Calculated properties

MnPd5As (space group P4/mmm), -1% biaxial strain in the (001) plane by v2-sregTM (remark: not the ground state) => density of states within about 0.4 eV of the Fermi level 0.389 states/eV per atom, largest spin moment on one atom 4.034 μB